Computed values

According to r2SCAN, MgNiSi (Pnma, #62) has a volume per atom of 14.1 A^3/atom. At the PBEsol level, Al_{Ge} in Cs₂GeP₂ (Ibam, #72) (1/6 substitution) shows a calculated largest gap near EF of 1.065 eV and a calculated energy gap between occupied and unoccupied states of 0.000 eV. According to r2SCAN, Cl_{Br}⁰ in a sheet of ZrBrCl (supercell of 36 atoms) (remark: doubtful) has a conduction band minimum below the vacuum level of 3.05 eV. At the LDA level, the (100) surface of LaScAl2O6 (Imm2) (10.6 Å film) (remark: doubtful: the cells may differ in a second way, such as a distortion that only some of them made, so their differences needn't come from the stated change) shows a conduction band minimum below the vacuum level of 2.46 eV. At the PET-OMat-S (machine-learned potential) level, La₃FeC₃ (Cmcm, #63) (remark: without LO-TO splitting) shows a top zone-centre optical mode of 668 1/cm. At the PET-OMat-S (machine-learned potential) level, Cr_{Pt} (next to 1 S, 2 Se and 3 Te) in Pt₂S₂SeTe (Cm, #8) (1/12 substitution) (remark: doubtful: it includes the strain energy of another functional's geometry) shows a substitution energy E_sub of 0.30 eV. At the SOGGA level, a (110)-oriented MnRuNiAl surface (F-43m, #216) (6.2 Å thick layer) shows an electronic density of states near the Fermi level (within about 0.2 eV) of 0.956 states/eV per atom, a near-EF spin polarization of 22.72 % and a maximum spin magnetic moment on a single atom of 3.539 Bohr magnetons. According to PET-OMat-S (machine-learned potential), the (100) surface of Fe4Pt2Pd3 (C2/m) (16.0 Å film) has a surface energy per unit area of 1.96 J/m². According to r2SCAN, Ti_{W}⁰ in Ti₂WTa₂C₅ (R3m, #160) (supercell size: 40 atoms, reference: pure elements) has a ΔEf of -2.91 eV. According to r2SCAN, Ti₅Co₆Zn (Immm, #71) has an electronic density of states near the Fermi level (within about 0.4 eV) of 0.424 states/eV per atom, a near-EF spin polarization of 71.01 %, a modulus of rigidity (Hill average) of 94.21 GPa, a VRH Young's modulus of 237.1 GPa, a maximum spin magnetic moment on a single atom of 1.232 Bohr magnetons and a ν (Hill average) of 0.258. According to HISS, RuRh₃Co₂ (P3m1, #156) has a magnetic moment of 1.26 Bohr magnetons per atom. According to HSE12, the (100) surface of SrMnGe (P4/nmm) (6.0 Å film) has an electronic density of states near the Fermi level (within about 0.2 eV) of 0.248 states/eV per atom, a near-EF spin polarization of 56.42 % and a maximum spin magnetic moment on a single atom of 3.708 Bohr magnetons.